DFT results

[PBEsol+U] tetragonal Zn₂TiO₄, vanadium dopant on a titanium site, 1 out of 4: total magnetic moment per cell = 1 μ_B, largest local spin magnetic moment μ_spin = 0.994 μ_B
[BEEF-vdW] ordered CdSe₀.₆₂₅Te₀.₃₇₅ (P3m1), V_{Cd}× center (site 2 of 8), supercell size: 48 atoms (remark: doubtful: the moment doesn't fit the electron count, so bands are partly filled on this k-mesh): total magnetic moment per cell = 0.560 μ_B, largest local spin magnetic moment μ_spin = 0.064 μ_B
[optPBE-vdW] NaLiSn2Br6 (R3), Al substituting for Sn (site 1 of 2), 1 in 6: total magnetic moment per cell = 1 μ_B, largest local spin magnetic moment μ_spin = 0.231 μ_B
[DFT (LDA)] Sc₂SSe₂ (Immm), As_{Se} center, doped with 10% arsenic (remark: doubtful: the moment doesn't fit the electron count, so bands are partly filled on this k-mesh): total magnetic moment per cell = 0.737 μ_B, largest local spin magnetic moment μ_spin = 0.370 μ_B
[SOGGA] PbCdOCl₂ (P2₁/c), V_{Cl}× center (2-fold site), supercell size: 40 atoms: total magnetic moment per cell = 1.003 μ_B, largest local spin magnetic moment μ_spin = 0.165 μ_B
[DFT-PBEsol] LiNbO3-type MgTiO3 (R3c), Sb substituting for Ti, 1 in 8 (remark: doubtful): total magnetic moment per cell = 0.438 μ_B, largest local spin magnetic moment μ_spin = 0.076 μ_B
[DFT-r2SCAN] MgB2C2 (Pnnm), neutral C interstitial, 60-atom cell: total magnetic moment per cell = 2 μ_B, largest local spin magnetic moment μ_spin = 0.239 μ_B
[DFT-HSE06] intermetallic PtMn (P4/mmm), W_{Pt} center, 1 out of 16: total magnetic moment per cell = 0.001 μ_B
[DFT-r2SCAN] TiSnS4 (P2221), Al substituting for Sn, 1 in 4: total magnetic moment per cell = 0.998 μ_B, largest local spin magnetic moment μ_spin = 0.303 μ_B
[r2SCAN+D3(BJ)] strontium tin sulfide (SrSnS₃) (R3̄), vanadium dopant on a tin site, 1 out of 6: total magnetic moment per cell = 1 μ_B, largest local spin magnetic moment μ_spin = 1.046 μ_B
[r2SCAN+D4] BaCu2O2 (I41/amd), Cd substituting for Cu, 1 in 12: total magnetic moment per cell = 1 μ_B, largest local spin magnetic moment μ_spin = 0.120 μ_B
[MS1] ZrNCl, O_{N} center in a sheet, 1 out of 8 (remark: doubtful): total magnetic moment per cell = 0.333 μ_B, largest local spin magnetic moment μ_spin = 0.038 μ_B
[DFT-r2SCAN] B₄PAsSb₂ (I4̄2m), V_{B}× center, supercell size: 32 atoms (remark: doubtful: the moment doesn't fit the electron count, so bands are partly filled on this k-mesh): total magnetic moment per cell = 0.776 μ_B, largest local spin magnetic moment μ_spin = 0.088 μ_B
[DFT-PBEsol] ordered In₀.₆₂₅Al₀.₃₇₅Sb (Cm), V_{In}× center (site 4 of 5), supercell size: 48 atoms (remark: doubtful): total magnetic moment per cell = 0.499 μ_B, largest local spin magnetic moment μ_spin = 0.043 μ_B
[r2SCAN+rVV10] intermetallic ZrTiMoCu (F4̄3m), Cr_{Ti} center, 1 out of 8 (remark: doubtful): total magnetic moment per cell = 3.34 μ_B
[DFT-PBEsol] titanite-type CaAlTaO₅, Cd_{Al} center, 1 out of 4: total magnetic moment per cell = 0.999 μ_B, largest local spin magnetic moment μ_spin = 0.201 μ_B